- rock-salt cadmium sulfide [Fm3̄m, no. 225], under uniaxial strain of +0.5% in the [110] direction: N12 strain energy Es 0.070 meV atom⁻¹, uniaxial normal stress (compression negative) 0.454 GPa
- GeLaMoO₈Y [I4̄, no. 82]: MACE-MPA-0 (machine-learned potential) highest zone-center phonon frequency of the computed cell 850.6 cm^-1
- Nb3C [Immm]: SevenNet-0 (machine-learned potential) (remark: doubtful: the cell is unstable against strain in DFT) bulk modulus B 182 GPa
- Cd3Pd3Zn2 [Immm]: r2SCAN+rVV10 DOS within ~0.4 eV of EF 0.259 states/eV per atom
- Rb4Li2BiSb [Amm2], -1.5% uniaxial strain along [001]: rev-vdW-DF2 volume per atom 41 Å3/atom
- La-Ag-Al compound LaAg₂Al₂ [I4/mmm, no. 139], under uniaxial strain of +3% in the [110] direction: PBEsol computed band-gap energy 0.0 eV
- cerium cobalt phosphide (CeCo₂P₂) [I4/mmm, no. 139]: PBEsol enthalpy of formation -1.1 eV/atom
- Fe-Al-Sn compound Fe₃Al₂Sn [P3̄m1, no. 164]: r2SCAN (remark: doubtful) volume per atom 14 Å3/atom